Calculated properties

Sn4Cd4AgRh4Li3 (space group P-43m) was studied in r2SCAN+rVV10, where its D_calc equals 9.08 g cm⁻³, its formation energy with respect to competing phases equals 54 meV atom⁻¹, its cohesive energy per atom equals 3.49 eV per atom and its Fermi-level density of states equals 0.43 per eV per atom.

monoclinic nickel tungsten oxide was studied in r2SCAN+U, where its D_calc equals 7.91 g cm⁻³ and its formation energy with respect to competing phases equals -62 meV atom⁻¹.

diarsenic triselenide (As2Se3) (space group C2/m) was studied in r2SCAN+D4, where its D_calc equals 5.27 g cm⁻³ and its formation energy with respect to competing phases equals 19 meV atom⁻¹. Measurements on As2Se3 (amorphous) find a density of 4.62 g/cm³ (290 K).

MoTeO6 (space group Pc) was studied in r2SCAN+U, where its D_calc equals 5.49 g cm⁻³.

Within DFT (r2SCAN), HfAg3NaTe4 (space group P-43m) is found to have a D_calc of 5.86 g cm⁻³, a formation energy with respect to competing phases of 6 meV atom⁻¹ and a cohesive energy per atom of 3.38 eV per atom.

W4CoB4 (space group C2/m) was studied in DFT (r2SCAN), where its D_calc equals 15.11 g cm⁻³, its formation energy with respect to competing phases equals 2 meV atom⁻¹, its cohesive energy per atom equals 7.22 eV per atom and its Fermi-level density of states equals 0.37 per eV per atom.

TcGa14MgN16 (space group Cm) was studied in DFT (r2SCAN), where its D_calc equals 5.93 g cm⁻³, its formation energy with respect to competing phases equals 78 meV atom⁻¹ and its cohesive energy per atom equals 4.45 eV per atom.

Hf2Dy2O7 (space group Fd-3m) was studied in DFT (r2SCAN), where its D_calc equals 9.26 g cm⁻³ and its formation energy with respect to competing phases equals 34 meV atom⁻¹.